Calculations on the pre-reaction complex of the gas-phase ligand exchange WH3(O)F + BH3 → WH4(O) + BH2F (calculated as a singlet) with ωB97X-V yield a bond length d_W–B of the additional bond between the two reacting species of 2.22 Å, a W–B Mayer BO (additional inter-reactant bond) of 0.55, a bond length d_W–H of the additional bond between the two reacting species of 2.17 Å, a W–H Mayer BO (additional inter-reactant bond) of 0.16, a bond length d_H–B of the additional bond between the two reacting species of 1.31 Å and a H–B Mayer BO (additional inter-reactant bond) of 0.54.